DFT results

Formula  Symmetry  Case  Functional  Remark  Computed band gap [eV]  experimental value
ZnTiN2  I-42d  +1.12% shear strain between [001] and [100]  HSE06  -  2.75  -
YCrSi  P4/nmm  -  HSE06  not the ground state; doubtful  0.00  -
Na₄Be₄AsP₃  I4mm  at 9 GPa  MVS  -  2.19  -
MnIr₃  P4/mmm  +0.75% biaxial strain in the (110) plane  MS1  not the ground state  0.00  -
Ba2YAu5S6  C2/m  on the lattice of Ba2YAg5S6  optB88-vdW  -  0.66  -
TiAl₂  P2/m  -  PBEsol+DMFT  -  0.00  -
Cd₂AgAlTe₄  I4̄2m  on the lattice of Mg2AgAlTe4  r²SCANh  -  1.95  -
Mg₂GeO₄  Cmc2₁  -  DD-PBE0  -  6.48  Mg2GeO4 (spinel, Fd-3m): optical gap = 5.1 eV (film, spectroscopic ellipsometry)
Ca3SiO5  P-43m  -  BEEF-vdW  -  3.50  -
Ge₅C  P2₁  +4.5% uniaxial strain along [010]  PBEsol  -  0.00  -
Ti6PtAl  Pm-3  -  r²SCAN+SOC  -  0.00  -
ordered YGa₀.₅Al₀.₅  Fm3̄m  -  HSE06  -  0.00  -
BaCu₂S₂  I4₁/amd  -3% biaxial strain in the (001) plane, other dimensions held  HSE03  -  2.40  unstrained BaCu2S2 (phase not stated): band gap = 2.3 eV
MgCd₂Be₂Te₅  I4̄m2  +2.25% shear strain between [001] and [110]  PBEsol  -  1.53  -
NbV2Zn3  C2/m  -  HISS  -  0.00  -
In₄Ga₃AlSb₈  P4̄m2  -  GW (G0W0 from HSE06)  -  0.76  -